Within r2SCAN meta-GGA, GaAlIn₃Sb₅ (Cm) is found to have a ρ of 5.335 g/cm3, a mean NN distance of 2.720 Å, a lattice parameter a of 23.48 Å, a b of 4.521 Å, a length of lattice vector c of 6.401 Å and a lattice angle β of the conventional cell of 105.8 °.